crystal, space group, case, functional, remark, result
Ni7Ru, "Fm-3m, #225", He_i, r2SCAN, -, change in total magnetic moment of the cell on adding one He atom 0.10 Bohr magnetons
LaSeS, "P21/c, #14", (112) face, r2SCAN, -, r²SCAN adsorption energy E_ads of molecularly adsorbed H2 -0.10 eV
Ag6SiO4(SO4), "I41/amd, #141", Al_Si, "r2SCAN, against HSE06's band edges", -, deepest defect level measured from the nearest band edge 0.16 eV; acceptor level position above Ev 0.16 eV; classical barrier for nonradiative carrier capture 0.45 eV; acceptor-related photoluminescence band maximum ħω_max 0.57 eV
VZn6, R-3, -, r2SCAN+rVV10, -, rigidity modulus 41 GPa; Young's modulus E 108 GPa
Sc3SiTe2, "I4/mmm, #139", -, r2SCAN, -, rigidity modulus 39 GPa; Young's modulus E 97 GPa
Cu3Mo2O9, "Pnma, #62", -, r2SCAN, -, first-step weight loss due to O2 release 3.0 %
HgGa4As4Se, "R3m, #160", -, HSE06+D3, -, calculated VBM–CBM gap 1.14 eV
Ti4SiN3, P63/mmc, -, "phonons alone in r2SCAN, at 300 K", -, electron MFP at 300 K from r²SCAN 3.4 nm
Sc2FeAl8, "P4/mmm, #123", H_i, r2SCAN, in a cell of 22 atoms, single-atom hydrogen binding energy in the host -0.14 eV; excess volume of the cell with one added H atom over the pristine cell 0.4 Å^3
Ga2GeTe, "I-42d, #122", -, "r2SCAN+rVV10, without spin-orbit coupling, averaged at 300 K, over all directions", -, mean hole effective mass mh* 0.31 m₀
Sr16WSi7O32, P1, (010) surface, r2SCAN, -, surface energy σ 0.81 J/m²
V2Ru3In, "P-3m1, #164", -, r2SCAN, -, calculated VBM–CBM gap 0.00 eV